Simulation summary

crystal	symmetry	theory	Sr 4d partial density of states at the Fermi level per eV per Sr atom	Al 3p partial density of states at the Fermi level per eV per Al atom
Sr3MgAl8	#160	r2SCAN meta-GGA	0.48	0.39